DFT results

crystal & symmetry & functional & remark & formation energy [eV atom⁻¹] \\
\hline
Ge$_{8}$Se$_{7}$Te & C2/m, No. 12 & rev-vdW-DF2 & doubtful: it includes the strain energy of another functional's geometry & -0.26 \\
Hf3Nb3C2N4 & Cm & optB88-vdW & - & -1.53 \\